Simulation summary

A Zn atom (with a share of the trapped electrons; neighbours O at 1.94, 1.98 and 2.46 Å; nearest metal Ga at 2.42 Å; 1.51 Å from the defect) at an O vacancy with one H 2.8 Å away (charge -1; as H on metal; the missing O was bonded to 1 Ga and 2 Zn; the metals nearest to the vacant site are Zn at 1.5 Å, Ga at 1.6 Å, Zn at 1.9 Å, Zn at 3.2 Å and Zn at 3.5 Å) in amorphous Ga-Zn mixed oxide with a molar Ga-to-Zn ratio of 1:5 was studied in HSE06 on r2SCAN geometries (remark: such values missed their lab check; a learned potential made the glass; metals trap two of the electrons, and in HSE06 such forms are almost never as stable as charge +1), where its ⁶⁷Zn NMR quadrupolar coupling parameter C_Q equals 24.8 MHz and its asymmetry parameter η of the electric field gradient tensor equals 0.04.

Within HSE06 on r2SCAN geometries, a Zn atom (bonded to 4 O at 1.95 to 2.03 Å) in amorphous In-Zn mixed oxide with a molar In-to-Zn ratio of 1:2 (quenched sample no. 5, free of defects) (remark: such values missed their lab check; a learned potential made the glass) is found to have a ⁶⁷Zn NMR quadrupolar coupling parameter C_Q of 22.9 MHz.

A Zn atom (neighbours O at 1.85, 1.93 and 2.28 Å; H at 1.64 Å; nearest metal Zn at 2.63 Å; 1.64 Å from the defect) at an O vacancy holding one H (charge -1; as H on metal; the missing O was bonded to 1 In, 1 Ga and 2 Zn; nearest metals Zn at 1.8 Å, Zn at 1.9 Å, Ga at 2.1 Å, In at 2.4 Å and In at 3.4 Å) in amorphous multicomponent oxide with In, Ga and Zn cations in a mole ratio of 2:3:1 was studied in LAK on r2SCAN geometries (remark: such values missed their lab check; a learned potential made the glass; metals trap two of the electrons, and in HSE06 such forms are almost never as stable as charge +1), where its ⁶⁷Zn NMR quadrupolar coupling parameter C_Q equals 37.4 MHz and its asymmetry parameter η of the electric field gradient tensor equals 0.67.

Within r2SCAN meta-GGA, a Zn atom (bonded to 4 O; 2.37 Å from the defect) at interstitial H (charge -1; as a hydroxyl; nearest metals Zn at 2.4 Å, Zn at 2.7 Å, Zn at 2.7 Å, In at 2.8 Å and In at 2.9 Å) in amorphous In-Zn mixed oxide with a molar In-to-Zn ratio of 2:1 (remark: such values missed their lab check; a learned potential made the glass; it may ionize in a larger cell; metals trap two of the electrons, and in HSE06 such forms are almost never as stable as charge +1; includes a lasting rearrangement of the glass) is found to have a ⁶⁷Zn NMR quadrupolar coupling parameter C_Q of -23.0 MHz and an asymmetry parameter η of the electric field gradient tensor of 0.32.

A Zn atom (neighbours O at 2.01, 2.01, 2.04, 2.11 and 2.16 Å; nearest metal Zn at 2.92 Å; 2.62 Å from the defect) at interstitial H (charge +1; as a hydroxyl; nearest metals Zn at 2.3 Å, Zn at 2.5 Å, Zn at 2.5 Å, Zn at 2.6 Å and Ga at 2.8 Å) in amorphous In-Ga-Zn oxide (In:Ga:Zn = 2:1:3) was studied in LAK on r2SCAN geometries (remark: such values missed their lab check; a learned potential made the glass), where its ⁶⁷Zn NMR quadrupolar coupling parameter C_Q equals 14.1 MHz and its asymmetry parameter η of the electric field gradient tensor equals 0.73.

A Zn atom (bonded to 4 O; 3.33 Å from the defect) at an O vacancy (charge 0; the missing O was bonded to 1 Ga and 2 Zn; nearest metals Ga at 1.5 Å, Zn at 1.5 Å, Zn at 1.9 Å, Ga at 3.0 Å and Zn at 3.3 Å) in amorphous Ga-Zn oxide (Ga:Zn = 1:2) was studied in r2SCAN meta-GGA (remark: such values missed their lab check; a learned potential made the glass), where its ⁶⁷Zn NMR quadrupolar coupling parameter C_Q equals 14.1 MHz and its asymmetry parameter η of the electric field gradient tensor equals 0.23.

Within LAK on r2SCAN geometries, a Zn atom (bonded to 4 O; 3.88 Å from the defect) at an O vacancy with one H 2.5 Å away (charge -1; as H on metal; the missing O was bonded to 2 Ga and 2 Zn; the metals nearest to the vacant site are Zn at 1.6 Å, Ga at 2.1 Å, Ga at 2.2 Å, Zn at 2.4 Å and Ga at 3.6 Å) in amorphous Ga-Zn mixed oxide with a molar Ga-to-Zn ratio of 2:1 (remark: such values missed their lab check; a learned potential made the glass; metals trap two of the electrons) is found to have a ⁶⁷Zn NMR quadrupolar coupling parameter C_Q of -21.0 MHz.

A Zn atom (bonded to 4 O; 3.44 Å from the defect) at an O vacancy with one H 3.1 Å away (charge -1; as H on metal; the missing O was bonded to 1 Ga and 2 Zn; the metals nearest to the vacant site are Zn at 1.6 Å, Ga at 1.6 Å, Zn at 2.2 Å, Zn at 2.6 Å and In at 3.3 Å) in amorphous In-Ga-Zn oxide (In:Ga:Zn = 2:1:1) was studied in r2SCAN meta-GGA (remark: such values missed their lab check; a learned potential made the glass; the structure isn't a minimum in HSE06; it may ionize in a larger cell; metals trap two of the electrons, and in HSE06 such forms are almost never as stable as charge +1), where its ⁶⁷Zn NMR quadrupolar coupling parameter C_Q equals -10.4 MHz and its asymmetry parameter η of the electric field gradient tensor equals 0.15.